Computed values

At the one-shot HSE06 on r2SCAN+rVV10 orbitals and geometries level, a free-standing (011) film of 8 cation layers cut from monoclinic (P21/c) Hf0.5Zr0.5O2 (Hf and Zr in alternate planes, with 1 H2O taken up on each face per 38 Å² cell) (remark: not checked against measurements; sensitive to the arrangement of H; the k-mesh can miss a band edge) shows an Eea relative to the bulk conduction-band edge (mean of both sides) of 1.46 eV.
At the HSE06 on r2SCAN+rVV10 geometries level, a free-standing (110) slab of polar orthorhombic (Pca21) HfO2 with 6 cation layers (polar axis [001], no adsorbates) (remark: not checked against measurements; the k-mesh can miss a band edge) shows an Eea relative to the bulk conduction-band edge (mean of both sides) of 0.76 eV.
At the HSE06 on r2SCAN+rVV10 geometries level, a free-standing (011) slab of polar orthorhombic (Pca21) ZrO2 with 8 cation layers (polarization along c, 1 NH2⁻ adsorbed on the positive surface and 1 H⁺ on the negative surface per 38 Å² cell) (remark: not checked against measurements; sensitive to the arrangement of H; the k-mesh can miss a band edge) shows an electron affinity from the bulk CBM at the positive polar surface of 2.28 eV and an Eea relative to the bulk conduction-band edge (negatively polarised face) of 1.27 eV.